First-principles data

[PBEsol] cubic ordered SrSe0.25S0.75 (Pm-3m, cubic): density = 3.967 g/cm³, mean distance to the nearest neighbour = 3.019 Å, lattice constant a = 6.037 Å, mean distance from Se to its 6 nearest neighbours = 3.019 Å, mean distance from S to its 6 nearest neighbours = 3.019 Å
[PBE] Na2LiBi3S6 (C2/m): density = 5.111 g/cm³, mean distance to the nearest neighbour = 2.840 Å, lattice constant a = 7.012 Å, lattice constant b = 12.14 Å, lattice constant c = 7.062 Å, β of the conventional cell = 109.4 °
[PBE] Ti2As2O (Cmcm): density = 3.711 g/cm³, mean distance to the nearest neighbour = 2.100 Å, lattice constant a = 11.05 Å, lattice constant b = 8.291 Å, lattice constant c = 5.111 Å, mean distance from Ti to its nearest neighbour = 1.817 Å
[PBE] Ge3ZnO4 (Cmmm): density = 5.718 g/cm³, mean distance to the nearest neighbour = 2.276 Å, lattice constant a = 6.610 Å, lattice constant b = 9.310 Å, lattice constant c = 3.278 Å, mean distance from Ge to its 6 nearest neighbours = 2.362 Å